Calculated properties

1. low-density a-InGaZnO4 (ρ = 5.53 g/cm³), O atom (bonded to 1 In and 2 Ga; 2.88 Å from the defect) at interstitial H (charge +1; as a hydroxyl; nearest metals Ga at 2.3 Å, Ga at 2.3 Å, Zn at 2.5 Å, In at 2.9 Å and In at 3.0 Å): r²SCAN (remark: not checked against measurements; a learned potential made the glass; includes a lasting rearrangement of the glass; without the cell's charged background, about 0.2 eV higher per unit of positive charge; with the core hole its sign may differ) initial-state O 1s binding-energy shift (relative to its element's mean in the defect-free film) 0.12 eV, initial-state O 1s binding-energy shift (relative to the same atom without the defect) 0.34 eV
2. cubic tantalum (space group Im-3m, No. 229), random distribution of interstitial nitrogen, defect-to-lattice-site ratio 6.0:100: r2SCAN on PBEsol geometries rough share of the projected density of states at the Fermi level (on Ta) 100 %, rough share of the projected density of states at the Fermi level (on N) 0.0 %
3. exchange reaction MoCl5(g) + BH3(g) → MoHCl4(g) + BH2Cl(g): transition-state theory with Eckart tunneling on ωB97M-V//ωB97X-D3(BJ) (remark: not checked against measurements; in ωB97M-V at 300 °C it's limited by collisions, so only an upper bound; overstated, as the saddle lies below the reactants) log10 of the reaction probability per collision (100 °C, high-pressure limit) 0.0, log10 of the reaction probability per collision (200 °C, high-pressure limit) 0.0, log10 of the reaction probability per collision (300 °C, high-pressure limit) -0.1, log10 of the reaction probability per collision (400 °C, high-pressure limit) -0.2
4. beta-silicon nitride, complex formed by a C dopant on a Si site and a H interstitial defect (C(Si)–H(i)), spin magnetic moments of 1 and 0 μB in charge states -2 and -3, respectively, metastable in charge state -3: DD-r2SCAN (remark: it has rearranged away from the named sites; one charge is never the lowest (negative U); such barriers missed their lab check, and real ones can be far lower) classical capture barrier from the configuration-coordinate curves (electron capture at charge -2) 0.00 eV, Marcus capture barrier (electron capture at charge -2) 0.00 eV, Marcus capture barrier (hole capture at charge -3) 1.17 eV
5. reaction of [Ir(H2O)6]³⁺ with NH2OH in water to yield [Ir(NH2OH)(H2O)5]³⁺ and H2O, ligand, in any protonation state: hydroxylamine: LC-ωPBE-D3(BJ)/SMD//B3LYP-D4 with no outer waters (remark: the same calculation in ωB97M-V/SMD missed its lab check; the method's mean absolute error on like measurements is 8.8 log units) log10 of the binding constant at 25 °C 13.0
6. Si vacancy (V_Si) near the interface of SiO2 with the polar basal faces of 4H-SiC, 0.7 Å into the 4H-SiC from interface 1, the Si face, (0001), of 4H-SiC against SiO2, at a site bonded to 3 C + 1 O: HSE06 (remark: one site in one model; its rebonding leaves an atom further out short of a bond; a broken-symmetry spin state; this method missed its lab check) isotropic C-13 hyperfine coupling of the atom with the most spin (charge state -1) 107.5 MHz
7. indium gallium oxide (amorphous, 1 In per 1 Ga), Ga atom (bonded to 4 O; 2.63 Å from the defect) at interstitial H (charge +1; as a hydroxyl; nearest metals Ga at 2.5 Å, Ga at 2.6 Å, In at 2.7 Å, In at 3.0 Å and In at 3.0 Å): LAK on r2SCAN geometries (remark: such values missed their lab check; a learned potential made the glass) quadrupole coupling C_Q of ⁷¹Ga 9.7 MHz
8. gaseous SI: ωB97M-V//PBE0-D3(BJ) (remark: spin-orbit coupling is treated only roughly) ground-state spin multiplicity 2
9. acac* + CH3OH* → Hacac* + CH3O* on Ru(10-11), Hacac: acetylacetone (enol), acac: acetylacetonate: optB88-vdW//rev-vdW-DF2 (remark: not checked against measurements) reaction energy (each species adsorbed separately) -0.11 eV
10. HfZrO4 (space group Pc), interstitial H, polar orthorhombic phase, Hf and Zr in alternate (001) planes, charge -1, C1 symmetry, local vibrational mode: the 2nd highest of 3: r²SCAN isotope shift of the harmonic wavenumber (D in place of the defect's H) -358.7 cm-1, harmonic H/D wavenumber ratio (D in place of the defect's H) 1.381
11. pristine molybdenum (110) substrate, C atom (in CO; bonded to O, and to 3 Mo of the surface) of reacted CO2 (split into O (on Mo) and CO (on Mo)), θ = 0.89 nm⁻²: RPBE ΔSCF on r2SCAN+rVV10 geometries (remark: other products may be lower) core-level C 1s binding energy (from the Fermi level, calibrated to one measured line) 284.71 eV
12. cubic gallium arsenide (space group F-43m, No. 216), Ti substituting for Ga at the (111) coherent twin boundary, rotational twin, charge state +1: HSE06 on r2SCAN geometries (VASP) (remark: not checked against measurements; uncertain by about 0.005 eV from the potential step across the fault) segregation energy (on the site nearest the fault plane, negative if bound, from the side of the polar fault on which the guest's energy is lower) -0.062 eV
13. interstitial Cl in amorphous In2O3, charge -1, as a chloride ion, with Cl bonded to In at 2.58 Å, In at 2.60 Å, In at 2.96 Å: r²SCAN (remark: a learned potential made the glass) highest harmonic wavenumber of the defect's atoms, with the host held 284 cm-1, Bader charge of that Cl -0.70 e
14. zinc-blende GaSb (space group F-43m), Co on Ga's site: DD-RSH-CAM (remark: a further charge may be stable; this method missed its lab check) highest stable charge 0.00 e, lowest stable charge -1 e
15. 3-layer stack of BN in Ab Ca Ac stacking, sites labeled bottom to top, uppercase for anions and lowercase for cations: HSE06-D3(BJ) on r2SCAN+rVV10 geometries (remark: not checked against measurements) electrostatic potential step (vacuum above minus below) -113.3 mV, out-of-plane 2D polarization (positive upward) -1.003 pC/m
16. atomic Cl adsorbed on bare GaP(110), coverage 0.80 per nm²: rev-vdW-DF2//r2SCAN+rVV10 (remark: the same calculation in r2SCAN+rVV10 missed its lab check) adsorption energy (negative if bound) -2.49 eV, adsorption energy (against half a free Cl2 molecule) -1.08 eV